DFT results

rhombohedral Ga3 Mg2 Ru1 [R-3m, no. 166], (0001) in-plane biaxial strain of -1% / SevenNet-l3i5 (machine-learned potential) (remark: without LO-TO splitting) / highest phonon wavenumber at q = 0 (without LO–TO splitting) 312 cm⁻¹
cubic Co3 Mn1 [Pm-3m, no. 221] / MACE-MPA-0 (machine-learned potential) (remark: without LO-TO splitting) / highest phonon wavenumber at q = 0 (without LO–TO splitting) 212 cm⁻¹
monoclinic Ge1 O7 Sc2 Si1 [Cm, no. 8], -2.25% biaxial (001) strain at constant perpendicular cell length / DFT-r2SCAN / mean NN distance 1.730 angstrom / shortest Ge–neighbor distance in the first coordination shell 1.728 angstrom / distance from Ge to its farthest first-shell neighbor 1.739 angstrom
tetragonal Ni2 Pd1 Pt1 Si2 [P4mm, no. 99], [001] axis strained uniaxially by +0.8% / DFT-r2SCAN / ab-plane electron-phonon resistivity at room temperature 10.66 μΩ-cm / c-axis ρe-ph at room temperature 13.72 μΩ-cm / electron-phonon interaction constant lambda 0.126 / electron mean free path at room temperature 25.13 nm